Computed values

We ran r2SCAN meta-GGA on a Zn atom (with a share of the trapped electrons; neighbours O at 1.96 and 1.98 Å; nearest metal Zn at 2.35 Å; 3.87 Å from the defect) at interstitial H (charge -1; as a hydroxyl; nearest metals Zn at 2.4 Å, Zn at 2.5 Å, Zn at 2.6 Å, Zn at 2.6 Å and Zn at 2.8 Å) in amorphous GaZnO_x (Ga/Zn = 1/5) (remark: a learned potential made the glass; it may ionize in a larger cell; metals trap two of the electrons, and in HSE06 such forms are almost never as stable as charge +1; includes a lasting rearrangement of the glass) and found that its number of s electrons gained within the atom's sphere on introducing the defect is 0.15.